crystal & case & theory & remark & result \\
\hline
H-terminated Si(001)-(2×1) with rebonded SB steps & reaction BH3(g) + H* → BH2* + H2(g) (exchange with a surface group; the two bonds swap partners) at a surface Si atom that is rebonded to a step, surface supercell of 4.73 nm² & ωB97M-V//r2SCAN+rVV10 with a CCSD(T) cluster correction & not checked against measurements & pre-reaction adsorption energy, negative when bound -0.59 eV \\
α-cristobalite SiO$_2$(101) with 4.9 single Si-OH groups per nm² & reaction O-AlMe2* + N2O → O-AlMe(OMe)* + N2 (oxidant's insertion; following O-H* + AlMe3 → O-AlMe2* + CH4; the grafted Al is bonded to one O and one OH of the surface), surface supercell of 1.63 nm² & r2SCAN+rVV10 & not checked against measurements & pre-reaction adsorption energy, negative when bound -0.32 eV; E(separated products) − E(separated reactants) -3.54 eV; reaction energy to the adsorbed product state, referenced to the separated reactants, before desorption -3.68 eV; E$_{des}$ of the gaseous product 0.14 eV \\